{"compound": "SnPt2S6", "system": "sheet, on the lattice of SnPt2Se6", "method": "DFT-PBE", "mean distance to the closest neighbouring atom [angstrom]": 2.450, "distance between the outermost atomic planes [angstrom]": 2.650, "mean S-site bond distance (CN = 3) [angstrom]": 2.511}
{"compound": "KLaHf2O6", "space_group": "Amm2", "system": "started as Amm2", "method": "PW91", "theoretical band gap [eV]": 3.55}
{"compound": "Pb2HfNbO6", "space_group": "R3m", "method": "SevenNet-l3i5 (machine-learned potential)", "formation enthalpy [eV/atom]": -2.22}
{"compound": "HfGeO4", "space_group": "#65", "system": "+1.8% shear deformation between [001] and [100]", "method": "MACE-MPA-0+D3(BJ) (machine-learned potential)", "lowest optical-branch frequency at the BZ center (negative for an imaginary mode) [cm-1]": 121.3}